Calculated properties

Zr(NMe2)4 adsorbed on amorphous SiO2 with 4.1 OH per nm², undissociated, 0.69 molecules/nm²
functional: HSE06-D3//r²SCAN+rVV10
remark: the same calculation in r2SCAN+rVV10 missed its lab check; one small patch, and a learned potential made the glass; the surface is metastable, as it has a lower form; at best metastable, as a reacted form is lower in r2SCAN+rVV10
adsorption energy E_ads (negative = exothermic): -1.12 eV